First-principles data

With r2SCAN ΔSCF on r2SCAN+rVV10 geometries, we obtain for a surface N atom (bonded to 2 Si, and to Ru of the adsorbate; 0.2 Å below the adsorbate-free surface's top heavy atom) beside intact adsorbed Ru(EtCp)2 on bare β-Si3N4(0001) (coverage 0.67 per nm²) (remark: its lab check passed, but had no case like this; the surface is metastable, as it has a lower form; partly dissociated, with a bond stretched by over 18%) a binding energy E$_{b}$ of the nitrogen 1s level with respect to the vacuum level of the surface without adsorbates (calibrated to one measured line) of 402.61 eV, a N 1s BE shift from the substrate signal of -0.02 eV, a N 1s XPS shift due to initial-state effects, measured from the substrate's own peak of 0.51 eV and a ΔBE_final(N 1s) vs. substrate peak of -0.53 eV.

With HSE06 ΔSCF on r2SCAN+rVV10 geometries, we obtain for an N atom (bonded to 2 C and Ta) of intact adsorbed Ta(NtBu)(NEt2)3 on clean Si(100)-p(2×2) with buckled dimers (areal coverage of 0.42 per square nanometer) (remark: its lab check passed, but had no case like this; at best metastable, as a reacted form is lower) a binding energy E$_{b}$ of the nitrogen 1s level with respect to the vacuum level of the surface without adsorbates (calibrated to one measured line) of 403.27 eV.

With PBEsol ΔSCF on r2SCAN+rVV10 geometries, we obtain for an N atom (bonded to 2 C and Si, and to Hf of the surface; one of 2 alike) of intact adsorbed SiH(NMe2)3 on fluorinated monoclinic HfO2(-111), with 18.3 F per nm² (coverage 0.76 per nm²) (remark: its lab check passed, but had no case like this; the surface is metastable, as it has a lower form; a bond of the surface opens) a binding energy E$_{b}$ of the nitrogen 1s level with respect to the vacuum level of the surface without adsorbates (calibrated to one measured line) of 406.65 eV.

With PBEsol ΔSCF on r2SCAN+rVV10 geometries, we obtain for an N atom (in C8H23N4Ta; bonded to 2 C and Ta; accepting an H bond from O; one of 3 alike) of the adsorbed product of the step O-Ta(NMe2)4* + H → O-Ta(NMe2)3(NMeCH2)* + H2 (earlier: Ta(NMe2)5 binds at O-H and loses NMe2 as HNMe2) on α-cristobalite SiO2(101) with 4.9 single silanols per nm² (coverage 0.61 per nm²) (remark: its lab check passed, but had no case like this; the product may have lower forms) a binding energy E$_{b}$ of the nitrogen 1s level with respect to the vacuum level of the surface without adsorbates (calibrated to one measured line) of 403.68 eV.

Calculations on an N atom (in C4H13N2OSn; bonded to 2 C and Sn, and to Zn of the surface) of the adsorbed product of the step O-Sn(NMe2)3* + H2O → O-Sn(NMe2)2(OH)* + HNMe2 (earlier: Sn(NMe2)4 binds at O-H and loses NMe2 as HNMe2) on hydroxylated wurtzite ZnO(0001) (5.6 bridging OH/nm²) (areal coverage of 0.92 per square nanometer) with PBEsol ΔSCF on r2SCAN+rVV10 geometries (remark: its lab check passed, but had no case like this; the slab has an unscreened polarization field; the slab's own field lowers the top's lines by roughly 0.2 eV against the substrate's; the product may have lower forms) yield a binding energy E$_{b}$ of the nitrogen 1s level with respect to the vacuum level of the surface without adsorbates (calibrated to one measured line) of 401.64 eV.

Calculations on an N atom (bonded to 3 Si, and to Ge of the surface) of intact adsorbed trisilylamine on clean Ge(100)-p(2×2) with buckled dimers (areal coverage of 0.78 per square nanometer) with r2SCAN ΔSCF on r2SCAN+rVV10 geometries (remark: its lab check passed, but had no case like this; at best metastable, as a reacted form is lower) yield a binding energy E$_{b}$ of the nitrogen 1s level with respect to the vacuum level of the surface without adsorbates (calibrated to one measured line) of 403.57 eV.

With PBEsol ΔSCF on r2SCAN geometries, we obtain for an N atom (bonded to 6 Ti at 2.08 to 2.25 Å; 2.8 Å from the defect's centre; 4.4 Å into the electrode from the electrode's other outer plane) at an N vacancy (4.4 Å into the electrode from the electrode's outer plane) in a stack of monoclinic HfO2(010) between TiN(001) electrodes with 7.5 more O per nm² (remark: atoms' shifts narrowly missed their lab check; one small model of the interface) a N 1s BE (vs. E$_{F}$, calibrated to one measured line) of 397.24 eV, a N 1s core-level shift relative to the mean binding energy inside the defect-free electrode of -0.05 eV, a nitrogen 1s chemical shift excluding final-state screening, referred to the average photoemission line inside the electrode when the defect is not present of -0.06 eV and a N 1s BE shift due to core-hole screening, relative to the mean line inside the electrode with the defect absent of 0.01 eV.

Calculations on an N atom (in C6H14N; bonded to 2 C, and to In of the surface) of the adsorbed product of the step SiH3(NiPr2) → SiH3* + NiPr2* on bare InAs(110) (coverage 0.64 per nm²) with HSE06 ΔSCF on r2SCAN+rVV10 geometries (remark: its lab check passed, but had no case like this; the product may have lower forms) yield a binding energy E$_{b}$ of the nitrogen 1s level with respect to the vacuum level of the surface without adsorbates (calibrated to one measured line) of 401.21 eV.

Calculations on a surface N atom (bonded to 5 Ta, and to Si of the adsorbate; 0.6 Å below the adsorbate-free surface's top heavy atom) beside intact adsorbed SiH3(NiPr2) on bare, distorted (100) surface of cubic TaN (areal coverage of 0.65 per square nanometer) with PBEsol ΔSCF on r2SCAN+rVV10 geometries (remark: its lab check passed, but had no case like this; the thin slab distorts; the surface is metastable, as it has a lower form; the slab is probably too thin, so it may be 0.4 eV off; at best metastable, as a reacted form is lower) yield a N 1s binding energy (referenced to the Fermi level, calibrated to one measured line) of 398.06 eV and a N 1s BE shift from the substrate signal of -0.57 eV.

Calculations on an N atom (in C8H21N2Si; bonded to 2 C and Si; one of 2 alike) of reacted SiH2(NEt2)2 (split into C8H21N2Si (on O) and H (on Mo)) on half-monolayer (2×1) phase of O in triply coordinated sites on Mo(110) (areal coverage of 0.55 per square nanometer) with RPBE ΔSCF on r2SCAN+rVV10 geometries (remark: its lab check passed, but had no case like this; other products may be lower) yield a N 1s binding energy (referenced to the Fermi level, calibrated to one measured line) of 398.18 eV.

Calculations on an N atom (in C8H26HfN4; bonded to H, 2 C and Hf; donating an H bond to O) of reacted Hf(NMe2)4 (turned into C8H26HfN4 (with H2 from the slab, on O)) on ZrO$_{2}$(001) (monoclinic, hydroxylated, bridging OH at 7.5 nm⁻²) (areal coverage of 0.93 per square nanometer) with HSE06 ΔSCF on r2SCAN+rVV10 geometries (remark: its lab check passed, but had no case like this; other products may be lower) yield a binding energy E$_{b}$ of the nitrogen 1s level with respect to the vacuum level of the surface without adsorbates (calibrated to one measured line) of 404.64 eV.

With LAK ΔSCF on r2SCAN geometries, we obtain for an added N atom (bonded to 3 Al at 1.81 to 1.90 Å and 1 Ti at 2.06 Å; 2.1 Å into the amorphous Al2O3 from the electrode's outer plane) at N on O's site (2.1 Å into the amorphous Al2O3 from the electrode's outer plane) in a stack of amorphous Al2O3 between TiN(001) electrodes (remark: atoms' shifts narrowly missed their lab check; one small model of the interface; the stack has a lower, rebuilt form) a N 1s BE (vs. E$_{F}$, calibrated to one measured line) of 396.41 eV and a N 1s core-level shift relative to the mean binding energy inside the defect-free electrode of -0.65 eV.

Calculations on an N atom (bonded to 2 C and W) of intact adsorbed W(NtBu)2(NMe2)2 on clean Ru(0001) (areal coverage of 0.63 per square nanometer) with RPBE ΔSCF on r2SCAN+rVV10 geometries (remark: its lab check passed, but had no case like this; partly dissociated, with a bond stretched by over 18%; at best metastable, as a reacted form is lower) yield a N 1s binding energy (referenced to the Fermi level, calibrated to one measured line) of 398.10 eV.

Calculations on an N atom (bonded to 2 C and Ti, and to W of the surface; one of 3 alike) of intact adsorbed Ti(NMe2)4 on clean W(110) (areal coverage of 0.88 per square nanometer) with RPBE ΔSCF on r2SCAN+rVV10 geometries (remark: its lab check passed, but had no case like this; at best metastable, as a reacted form is lower) yield a N 1s binding energy (referenced to the Fermi level, calibrated to one measured line) of 398.66 eV.

With r2SCAN ΔSCF on r2SCAN+rVV10 geometries, we obtain for a surface N atom (bonded to 3 Al, and to C of the adsorbate; 0.1 Å above the adsorbate-free surface's top heavy atom) beside intact adsorbed Mo(CO)6 on AlN(10-10) (clean surface) (areal coverage of 1.08 per square nanometer) (remark: its lab check passed, but had no case like this; a bond of the surface opens) a binding energy E$_{b}$ of the nitrogen 1s level with respect to the vacuum level of the surface without adsorbates (calibrated to one measured line) of 402.52 eV, a N 1s BE shift from the substrate signal of 1.41 eV, a N 1s XPS shift due to initial-state effects, measured from the substrate's own peak of 1.36 eV and a ΔBE_final(N 1s) vs. substrate peak of 0.05 eV.

Calculations on an N atom (bonded to 2 C and Si, and to Cu of the surface) of intact adsorbed SiH3(NEt2) on clean Cu(111) (areal coverage of 1.14 per square nanometer) with RPBE ΔSCF on r2SCAN+rVV10 geometries (remark: its lab check passed, but had no case like this) yield a N 1s binding energy (referenced to the Fermi level, calibrated to one measured line) of 398.76 eV.

With PBEsol ΔSCF on r2SCAN+rVV10 geometries, we obtain for an N atom (in NH2; bonded to 2 H, and to 2 Co of the surface) of the adsorbed product of the step NH3 → NH2* + H* (NH3 dissociates at a bond to H) on clean Co(0001) (areal coverage of 1.19 per square nanometer) (remark: the product may have lower forms) a N 1s binding energy (referenced to the Fermi level, calibrated to one measured line) of 397.82 eV.

With PBEsol ΔSCF on r2SCAN+rVV10 geometries, we obtain for an N atom (bonded to 2 C and Si) of intact adsorbed SiMe2(NMe2)2 on GaAs(110) (clean surface) (areal coverage of 0.74 per square nanometer) (remark: its lab check passed, but had no case like this) a binding energy E$_{b}$ of the nitrogen 1s level with respect to the vacuum level of the surface without adsorbates (calibrated to one measured line) of 403.93 eV.

With RPBE ΔSCF on r2SCAN+rVV10 geometries, we obtain for a surface N atom (bonded to 5 Ti, and to Si of the adsorbate; level with the adsorbate-free surface's top heavy atom) beside intact adsorbed SiH3(NMe2) on TiN(100) (clean surface) (areal coverage of 0.86 per square nanometer) (remark: its lab check passed, but had no case like this) a N 1s binding energy (referenced to the Fermi level, calibrated to one measured line) of 397.41 eV and a N 1s BE shift from the substrate signal of 0.19 eV.